Formula  Space group  Functional  Remark  Result
tetragonal MoWS6  P4mm, #99  PET-MAD-S 1.6 (machine-learned potential)  doubtful: it relaxed to a cell whose proportions differ from the given one's by over 8%  single-crystal elastic constant C44 9.71 GPa; Poisson's ratio from the Hill-averaged bulk and shear moduli 0.274; isotropic aggregate V_P 4.675 km s⁻¹; aggregate shear-wave velocity V_S 2.610 km s⁻¹; Debye temperature Θ_D from the average sound velocity 284.5 K
SnCd3Se3Te  P4mm  DFT-LDA  -  formation energy -0.38 eV/atom